First-principles data

Within r2SCAN, Pt$_3$Ge$_2$ in Cmcm is found to have a lattice parameter along the a axis of 3.504 Å, a lattice parameter b of 12.22 Å and a c-axis length of 7.570 Å.
the Al$_5$Ni$_3$Pt$_2$(101) surface in P4/mmm (thickness t = 8.7 Å) was studied in r2SCAN, where its E$_{vac}$ − E$_F$ equals 4.25 eV.
A neutral Ga-site vacancy in Ga$_2$ZnHf in P4/mmm (periodic cell with 32 atoms) was studied in r2SCAN, where its average outward displacement of the defect's nearest neighbors equals -0.052 Å and its largest displacement of a host atom equals 0.131 Å.
Within MVS, the (001) surface of NaCdAs in Pnma (8.0 Å film) is found to have a computed E$_{gap}$ of 1.07 eV.
Within r2SCAN+rVV10, a Cr atom occupying an Al lattice site in AlRu$_2$Nb in Fm$\bar{3}$m (1/8 substitution) is found to have a D(E) averaged from about 0.4 eV below to about 0.4 eV above E$_F$ of 0.186 states/eV per atom, a spin polarisation of the electronic states near the Fermi level of 59.06 %, a net spin magnetisation per cell of 2.994 Bohr magnetons and a largest on-site spin moment of 2.925 Bohr magnetons.
PdBaSi$_3$ in I4mm was studied in AM05, where its D(E) averaged from about 0.2 eV below to about 0.2 eV above E$_F$ equals 0.376 states/eV per atom.
Within PBEsol, AlAuNb in I4mm is found to have a lowest ω$_{opt}$(Γ) (< 0 if imaginary) of 114.6 1/cm.
A Na atom occupying a Zr lattice site in Zr$_2$Be$_{17}$ in R$\bar{3}$m (1/4 substitution) was studied in PBEsol, where its substitutional energy equals 4.03 eV.
Sc$_4$SbTeS$_3$ in Cm was studied in r2SCAN, where its heat of formation equals -1.79 eV per atom.
the PtSrO$_3$(11$\bar{2}$0) surface in R$\bar{3}$ (thickness t = 8.3 Å) was studied in HSE06, where its E$_{vac}$ − E$_{CBM}$ equals 3.24 eV.
A Pt atom occupying a Ru lattice site (site 1 of 2) in Al$_6$CoRh$_2$Ru$_3$ in C2/m (1/6 substitution) was studied in HSE06, where its substitutional energy equals -1.13 eV.
Li2IrBr6 in P-31m was studied in r2SCAN+D3(BJ), where its compression modulus equals 18 GPa.
The (100) surface of TiVO4 in Pmma (7.6 Å film) was studied in LDA, where its D(E) averaged from about 0.2 eV below to about 0.2 eV above E$_F$ equals 0.320 states/eV per atom, its spin polarisation of the electronic states near the Fermi level equals 73.42 % and its largest on-site spin moment equals 1.258 Bohr magnetons.
CaTaNO2 in #26 was studied in r2SCAN, where its shear modulus (VRH average) equals 90.02 GPa, its VRH Young's modulus equals 227.3 GPa, its ν (Hill average) equals 0.263, its speed of sound (longitudinal, polycrystalline) equals 6.316 km s⁻¹, its v$_t$ (polycrystal) equals 3.583 km s⁻¹ and its Debye temperature from elastic constants equals 509.0 K.
AgRhTe$_4$ in P2/m was studied in SevenNet-0 (machine-learned potential) (remark: without LO-TO splitting), where its maximum zone-center phonon frequency (no LO-TO splitting) equals 164 1/cm.
A neutral S-site vacancy in orthorhombic KCNS (32-atom simulation cell, with respect to the elemental phases) was studied in LDA (remark: doubtful: it includes the strain energy of another functional's geometry), where its formation energy equals 1.94 eV.
Within r2SCAN+rVV10, a Bi atom occupying a Te lattice site in Ge$_4$S$_2$SeTe in Cc (1/4 substitution) is found to have a lattice parameter along the a axis of 7.634 Å, a lattice parameter b of 22.52 Å, a c-axis length of 5.897 Å, a ⟨d⟩ from the doped site to its 3 NNs of 2.824 Å and a change in cell volume per atom of 0.472 %.
Within revTPSS, a sheet of ReSTe in P-1 (3 layers) is found to have a computed E$_{gap}$ of 0.93 eV.
Within HLE17, ZnCd$_3$S$_3$Te in Pm is found to have an electron effective mass m* of 0.20 m₀.
A neutral C-site vacancy (site 2 of 4) in Ti$_5$HfC$_3$ in C2/m (periodic cell with 36 atoms) was studied in HSE06, where its D(E) averaged from about 0.4 eV below to about 0.4 eV above E$_F$ equals 0.473 states/eV per atom.
the InHg$_2$CuSe$_4$(010) surface in Cm (thickness t = 10.5 Å) was studied in HSE06, where its computed min. direct gap equals 1.221 eV.
A (0001) surface slab of RhIr$_2$Mg$_6$ (approximately 8 Å thick, indexed in the ordered unit cell, with Ag on the outermost Mg sites) was studied in PBEsol, where its E$_{vac}$ − E$_F$ equals 4.29 eV.
Within PBEsol, the Ag$_2$TeI$_4$(100) surface in I4/m (thickness t = 8.0 Å) is found to have an IP of 5.95 eV.
CeZnPO in R-3m was studied in r2SCAN, where its D(E) averaged from about 0.4 eV below to about 0.4 eV above E$_F$ equals 0.441 states/eV per atom, its spin polarisation of the electronic states near the Fermi level equals 86.85 % and its largest on-site spin moment equals 0.928 Bohr magnetons.